- Zr6In2N (111) surface (Fm-3m, cubic), 20.6 Å slab: GGA-PBEsol surface formation energy 1.72 J m-2
- Cu2In2Sb (C2/m), Ni substituting for Cu, 1 in 12: HISS (remark: doubtful: it relaxed to a cell whose proportions differ from the given one's by over 8%) average DOS within approximately ±0.4 eV of the Fermi level 0.285 states/eV per atom
- LaSnO (P4/nmm, tetragonal), N_{O} center, 1 in every 8 substituted: SevenNet-0 (machine-learned potential) ΔE_sub 3.51 eV
- Ti3Fe5RuSi3 (Imm2, orthorhombic): r²SCAN mean interatomic distance between ruthenium and its 8 nearest neighbouring atoms 2.504 angstrom
- TiVO4 (C2221), (110) surface, 13.8 Å film: HSE maximum site-projected spin moment 1.450 μB
- Co2PtNi2 (I4/mmm), (110) surface, 3.6 Å film: PBEsol+DMFT calculated band-gap energy 0.00 eV
- MnNi3 (P63/mmc), Cd substituting for Mn, 1 in 6: r²SCAN average DOS within approximately ±0.4 eV of the Fermi level 0.707 states/eV per atom, spin polarisation of the electronic states near the Fermi level -49.31 %, net magnetic moment of the simulation cell (spin only) 29.98 μB, maximum site-projected spin moment 3.703 μB
- Ir2CoZn (I-4m2, tetragonal): r²SCAN cell volume per atom 12.9 Å³ per atom
- Sr8Pd5Au (I-4, tetragonal): LDA average DOS within approximately ±0.4 eV of the Fermi level 0.440 states/eV per atom
- La3LuO6 (Pm, monoclinic), neutral V_{O} center (site 2 of 6), pure-element reservoirs, 30-atom supercell: r2SCAN+D3(BJ) E_form 7.10 eV
- Ba5Al6 (P-6m2), Sr substituting for Ba (16-fold site), 1 in 15: r2SCAN+SOC average DOS within approximately ±0.4 eV of the Fermi level 0.634 states/eV per atom
- Ca2MgCu3As4 (P-4m2, tetragonal), Ni_{Cu} center (4-fold site), 1 in every 12 substituted: GGA-PBEsol average DOS within approximately ±0.4 eV of the Fermi level 0.201 states/eV per atom
- HfCu4Zn4 (100) surface (I4/mmm, tetragonal), 4.2 Å slab: GGA-PBEsol surface formation energy 1.66 J m-2
- Co2Ni7 (11-20) surface (P-31m, trigonal), 4.2 Å slab: r²SCAN electron work function 4.58 eV
- NaH3ZnO3 (110) surface (P42bc, tetragonal), 7.6 Å slab: r²SCAN ionization potential 6.45 eV
- TlCl (thallium chloride) (Fm-3m, cubic), (001) facet, 19.0 Å slab: GGA-PBEsol calculated band-gap energy 2.52 eV [expt.: bulk TlCl (cubic, Pm-3m): band gap 3.2 eV]
- chalcopyrite copper gallium telluride (I-42d, tetragonal), Mo_{Ga} center, 1 in every 10 substituted: GGA-PBEsol calculated largest spacing between adjacent energy levels near the Fermi level 0.230 eV, calculated energy of the lowest unoccupied state relative to the highest occupied state 0.230 eV [expt.: undoped CuGaTe2 (chalcopyrite, I-42d): band gap 1.23 eV]
- LaPdGaAl2, (100) film, about 9 Å thick ({100} on the underlying tetragonal axes), with Si for the outermost Al: HSE electron work function 3.83 eV
- Mg2CdHgSe4 (Cm), (010) surface, 6.4 Å film: HSE ⟨dNN⟩ 2.552 angstrom, film thickness t from the outermost nuclear positions 4.711 angstrom, closest atom–atom distance 2.496 angstrom
- ScTi2PtN (I4/mcm, tetragonal), neutral V_{Pt} center, pure-element reservoirs, 30-atom supercell: HSE (remark: doubtful: it includes the strain energy of another functional's geometry) E_form 4.76 eV
- La2ZrPd9 (P4/mmm, tetragonal), neutral V_{Pd} center (site 4 of 4), cell size N_atoms = 24: GGA-PBEsol average DOS within approximately ±0.4 eV of the Fermi level 0.225 states/eV per atom
- CdZn2Te3 (100) surface (Cmc21, orthorhombic), 19.7 Å slab: HSEsol E_vac − E_CBM 3.59 eV
- CdAs2 (I4122), Mn substituting for As, 1 in 16: MACE-MPA-0 (machine-learned potential) ΔE_sub 1.57 eV
- Fe2Co2PtNi (P-3m1, trigonal): r²SCAN average DOS within approximately ±0.2 eV of the Fermi level 0.383 states/eV per atom, spin polarisation of the electronic states near the Fermi level -31.78 %, maximum site-projected spin moment 3.008 μB
- HfPd2Cu (100) surface (Pmmn, orthorhombic), 6.8 Å slab: r²SCAN average DOS within approximately ±0.2 eV of the Fermi level 0.300 states/eV per atom
- Sc2RuZn4 (P4/nmm, tetragonal), Zr_{Sc} center (10-fold site), 1 in every 8 substituted: GGA-PBEsol ΔE_sub 0.29 eV
- WO3 (R-3c): r²SCAN (remark: doubtful) conduction-band effective mass 0.29 m_0 [expt.: WO3 (P21/c): electron mass 0.9 m_e (298 K, approximate value)]
- Fe5Si (P4/mmm), (110) surface, 7.9 Å film: HSE (remark: doubtful: it includes the strain energy of another functional's geometry) surface formation energy 1.82 J m-2
- Zr4CuAs (P4/mcc, tetragonal): r²SCAN average DOS within approximately ±0.4 eV of the Fermi level 0.835 states/eV per atom
- Cd2Zn3SSe4 (C2), (100) surface, 4.6 Å film: r²SCAN ionization potential 6.22 eV
- Bi2SSeI2, sheet: r²SCAN (remark: doubtful) E_vac − E_CBM 4.42 eV
- K2PbSnAs2 (P3m1, trigonal), neutral V_{K} center (3-fold site), cell size N_atoms = 24: GGA-PBEsol (remark: doubtful) net magnetic moment of the simulation cell (spin only) 0.186 μB, maximum site-projected spin moment 0.035 μB